4H-carborundum, O–O defect pair (OC–OC), 4H polytype, charge +1, spin 1/2, on the hexagonal site of C and the hexagonal site of C, about C1 symmetry, nucleus: C with 4 Si at 1.85 to 1.90 Å, 4.93 Å from the atom with the most spin / r2SCAN on HSE06 geometries (remark: this charge is never the stable one; in a test radical the isotropic part was over 25% off the all-electron value) / isotropic ¹³C hyperfine coupling constant 21.2 MHz / ¹³C anisotropic hyperfine parameter b (A∥ = a + 2b) 1.09 MHz
C (carbon) in Fd-3m, Cl substitutional (ClC), charge +2, spin 1/2, about C3v symmetry, nucleus: C with 4 C at 1.51 to 1.55 Å, 4.29 Å from the atom with the most spin, mean of 3 alike / PBEsol on HSE06 geometries / isotropic ¹³C hyperfine coupling constant 10.8 MHz / ¹³C anisotropic hyperfine parameter b (A∥ = a + 2b) 0.54 MHz / N↑ − N↓ in the atom's Voronoi cell 0.008 electrons